Simulation summary

Q: What does HSE06 (partly with r2SCAN force constants) + T-matrix and Boltzmann transport give for a substitutional W dopant in cubic diamond (carbon) (charge state 0, 2 unpaired spins, defect concentration 1e20 cm⁻³) (remark: the same calculation in r2SCAN missed its lab check; leaves out scattering by the defect's spin or reorientation; from a small supercell, whose images affect the defect strongly)?
A: The mode-averaged phonon-defect scattering rate at ν = 4 THz is 1100 ns⁻¹, the mode-averaged phonon-defect scattering rate at ν = 6 THz is 56 ns⁻¹, the mode-averaged phonon-defect scattering rate at ν = 8 THz is 37 ns⁻¹, the mode-averaged phonon-defect scattering rate at ν = 12 THz is 68 ns⁻¹, the mode-averaged phonon-defect scattering rate at ν = 16 THz is 160 ns⁻¹ and the mode-averaged phonon-defect scattering rate at ν = 24 THz is 130 ns⁻¹.

Q: What does CCSD(T)//ωB97X-D3(BJ) give for the gas-phase ion-pair dissociation e⁻ + SnF₃(NH₂) → SnF₂(NH₂)⁺ + F⁻ + e⁻ (remark: not checked against measurements; a structure keeps a stray imaginary mode)?
A: The thermochemical threshold Eth(0 K) is 10.19 eV.

Q: What does harmonic transition-state theory on optB88-vdW//rev-vdW-DF2 give for HCl* + O* → OH* + Cl* on Cu(111) (remark: the same calculation in rev-vdW-DF2 missed its lab check on barriers)?
A: The log10(kf/s⁻¹) at 200 °C, per site at unit coverages is 12.3, the log10(kf/s⁻¹) at 300 °C, per site at unit coverages is 12.3, the log10(kf/s⁻¹) at 400 °C, per site at unit coverages is 12.3 and the base-10 logarithm of the per-site reverse rate constant in s⁻¹ at 300 °C and unit coverages is 0.2.

Task: estimate the PBEsol (partly with r2SCAN force constants) + T-matrix and Boltzmann transport result for As incorporated on the B sublattice in zinc-blende boron phosphide (defect charge +2, concentration 1e20 cm⁻³, carrier-phonon scattering not included) (remark: the same calculation in r2SCAN missed its lab check on dopants that give free carriers; from a small supercell, whose images affect the defect strongly).
Answer: mode-averaged phonon-defect scattering rate at 1.5 THz with only the interatomic force constants (IFCs) perturbed 0.013 ns⁻¹, mode-averaged phonon-defect scattering rate at 2 THz with only the interatomic force constants (IFCs) perturbed 0.045 ns⁻¹, mode-averaged phonon-defect scattering rate at 3 THz with only the interatomic force constants (IFCs) perturbed 0.27 ns⁻¹, mode-averaged phonon-defect scattering rate at 4 THz with only the interatomic force constants (IFCs) perturbed 1.1 ns⁻¹, mode-averaged phonon-defect scattering rate at 6 THz with only the interatomic force constants (IFCs) perturbed 19 ns⁻¹ and mode-averaged phonon-defect scattering rate at 8 THz with only the interatomic force constants (IFCs) perturbed 72 ns⁻¹

Task: estimate the LC-ωPBE-D3(BJ)/SMD//B3LYP-D4 with no outer waters result for the reaction of [WO₂(H₂PO₄)(OH)(H₂O)₂] with H₃PO₄ in water to give [WO(H₂PO₄)₂(OH)₂(H₂O)] and H₂O (ligand, in any protonation state: phosphate) (remark: not checked against measurements, and ωB97M-V/SMD's mean absolute error on binding constants is 8.1 log units).
Answer: log_10 K (25 °C) 3.9

Task: estimate the TASK on r2SCAN geometries result for zinc-blende SiC (3C, F-43m) containing 7.6×10²⁰ N atoms/cm³ in place of 1.56% of the C atoms (neutral dopants in a periodic supercell, undoped r2SCAN lattice parameters, without SOC) (remark: not checked against measurements).
Answer: Fermi-surface band velocity as a fraction of the undoped band's, corrected for folding by the dopant superlattice 1, Fermi-surface spectral weight of the unfolded band 97 %, projection of the band onto N atoms at the Fermi surface 1.2 % and host band weight on the substitution site before doping (at the Fermi surface) 0.4 %

Task: estimate the r2SCAN ΔSCF on r2SCAN+rVV10 geometries result for a surface Zn atom (bonded to 4 O; 2.6 Å below the adsorbate-free surface's top heavy atom) beside intact adsorbed ZrCl4 on amorphous InGaZnO4 with 6.9 OH per nm² (coverage 0.86 per nm²) (remark: its lab check passed, but had no case like this; one small patch, and a learned potential made the glass; the surface is metastable, as it has a lower form; a bond of the surface opens).
Answer: ΔEB(Zn 2p3/2) relative to the substrate line -0.14 eV, Zn 2p3/2 BE shift from the substrate line (initial-state part only) -0.12 eV and final-state (screening) contribution to the Zn 2p3/2 binding energy shift from the substrate line -0.02 eV

Task: estimate the r2SCAN+rVV10//rev-vdW-DF2 result for SiHI surface species on a Mo₅Si₃(110) slab with silicon termination (remark: the same calculation in rev-vdW-DF2 missed its lab check).
Answer: formation energy E_f with respect to gaseous SiH₄, HI and H₂ -1.89 eV

Task: estimate the r2SCAN result for Pt incorporated on the Ta sublattice in B-tantalum pentoxide (remark: the spin is unsure).
Answer: number of unpaired electrons (q = +3) 2, number of unpaired electrons (q = +2) 3, number of unpaired electrons (q = +1) 2, number of unpaired electrons (q = 0) 1, number of unpaired electrons (q = -1) 0.0 and number of unpaired electrons (q = -2) 1

Task: estimate the HSEsol result for Cd incorporated on the Si sublattice in quartz (silica) [P3₂21] (lowest formation energy configuration for each q) (remark: not checked against measurements).
Answer: trace of the relaxation volume tensor for q = -1, EF at the VBM 24.7 Å^3 and relaxation volume of the defect with charge -1, electron chemical potential at the CBM 8.0 Å^3

Q: What does B3LYP-D4/C-PCM with no outer waters give for the water-solvated [SeO₂(OH)₂] complex (singlet tetrahedral complex)?
A: The length of the O–H bond to the most positive H atom is 0.981 Å, the zero-point energy is 88.1 kJ mol⁻¹ and the coordination number of Se is 4.

Q: What does ωB97M-V/C-PCM//B3LYP-D4 give for the reaction in water of the NH₂O⁻ anion with the silicon nitride model compound Si(NHSiH₃)₃-NH₂ to break the Si–N bond (explicit solvation by 3 further H2O, 1 mol dm⁻³ etchant, by an associative mechanism) (remark: this method missed its lab check)?
A: The Gibbs free energy change for forming the third intermediate (adduct) from the isolated reactants at 25 °C is 38.6 kJ mol⁻¹, the G(TS4) − G(separated reactants) for Si-N cleavage at 25 °C is 35.0 kJ mol⁻¹ and the relative Gibbs energy of the post-reaction complex (25 °C, separated reactants as zero) is -36.3 kJ mol⁻¹.

Q: What does rev-vdW-DF2//r2SCAN+rVV10 give for the reaction NH2* + MeSH → SMe* + NH3 (MeSH = methanethiol) on a-Si₃N₄ with 4.3 NH₂/nm² and 4.3 NH/nm² (surface cell area 1.16 nm²) (remark: not checked against measurements; its edge-sharing tetrahedra may be unusually reactive; one patch of a glass that a learned potential made; the slab has a lower form)?
A: The reaction energy with the products still adsorbed, referenced to the separated reactants is -0.62 eV, the energy of the separated products relative to the separated reactants is -0.09 eV and the desorption energy of the gaseous by-product is 0.53 eV.

Q: What does r2SCAN give for an O atom (bonded to 3 Ga; 2.88 Å from the defect) at interstitial H (charge -1; as a hydroxyl; nearest metals Ga at 2.6 Å, Ga at 2.6 Å, Ga at 2.8 Å, Ga at 2.9 Å and Ga at 3.1 Å) in amorphous Ga2O3 (remark: such values missed their lab check; a learned potential made the glass; metals trap two of the electrons, and in HSE06 such forms are almost never as stable as charge +1; includes a lasting rearrangement of the glass; the sign means little, as η is near 1)?
A: The C_Q(¹⁷O) is 5.39 MHz and the EFG asymmetry parameter η is 0.91.

Q: What does transition-state theory on ωB97M-V//r2SCAN+rVV10 give for the reaction Ru(dmbd)(CO)2* + H2 → Ru(dmbd)(CO)(H2)* + CO on amorphous HfO2 with 6.7 OH per nm², carrying the product of Ru(dmbd)(CO)3 → Ru(dmbd)(CO)2* + CO (1.19 nm² cell, gas at 10 Pa) (remark: not checked against measurements; a higher saddle may lie on the way; one patch of a glass that a learned potential made; the ligand could probably leave far faster unaided; the precursor's own reaction is doubtful; the saddle covers only part of the step; with estimated vibrations)?
A: The log10 of net reaction events per site per second at 150 °C, disregarding competing reactions is -9.3, the log10 of net reaction events per site per second at 250 °C, disregarding competing reactions is -6.4, the log10 of net reaction events per site per second at 350 °C, disregarding competing reactions is -4.5 and the log10 of net reaction events per site per second at 450 °C, disregarding competing reactions is -3.1.

Q: What does LAK on r2SCAN geometries give for a Ga atom (bonded to 4 O; 2.37 Å from the defect) at interstitial H (charge +1; as a hydroxyl; nearest metals Ga at 2.4 Å, In at 2.7 Å, Ga at 2.8 Å, In at 2.9 Å and In at 3.1 Å) in In-Ga-O in the amorphous phase (In:Ga at. ratio 1:1) (remark: such values missed their lab check; a learned potential made the glass; includes a lasting rearrangement of the glass)?
A: The ⁷¹Ga NMR quadrupolar coupling parameter C_Q is 17.5 MHz.